Simulation summary

When Si on B's site at the As core of the 30° Shockley partial in BAs (F-43m) (Burgers vector 1/6⟨112⟩, line along ⟨110⟩, glide plane (111), core structure: glide set, with its core atoms paired along the line, one defect per 13.5 Å of line) is calculated with r²SCAN, the d$_{NN}$(Si) at the dislocation core, q = -1 is 2.26 Å, the q_Löwdin(Si) at the dislocation core, defect charge q = -1 is 0.28 e, the distance r from the core center, most stable site, charge state -1 is 1.6 Å and the Voronoi excess volume, before segregation, of its most favourable core site at charge -1 is -0.2 %.
When substitutional Si on the In site at the In core of the undissociated 60° dislocation in cubic indium phosphide (F$\bar{4}$3m) (Burgers vector 1/2⟨110⟩, line along ⟨110⟩, glide plane (111), core structure: glide set, with a 5/7 ring and a single period, one defect per 16.7 Å of line) is calculated with r²SCAN, the d$_{min}$(Si–X) in bulk, X = any neighboring atom, charge state +1 is 2.31 Å and the q_Löwdin(Si), bulk, defect charge +1 is 0.48 e.